When strontium and tungsten co-doped HfO2, antipolar orthorhombic phase (Pbca), at 3.12% and 3.12% of cation sites, respectively (stress-free, one quasi-random Hf30SrWO64 cell) is calculated with r2SCAN+rVV10, the mean qB(Sr) is 1.59 e, the mean qB(Hf) is 2.73 e, the mean qB(W) is 3.14 e and the mean qB(O) is -1.35 e.
When antipolar orthorhombic (Pbca) Hf0.5Zr0.5O2 with Sr on 6.25% of the cation sites and compensating vacancies on 3.12% of the O sites (clamped to the polar phase's (111) plane at 0% biaxial strain, in its own lowest orientation, one quasi-random Hf15Zr15Sr2O62 cell) is calculated with r2SCAN+rVV10, the mean qB(Sr) is 1.60 e, the mean qB(Hf) is 2.72 e, the mean qB(Zr) is 2.68 e and the mean qB(O) is -1.36 e.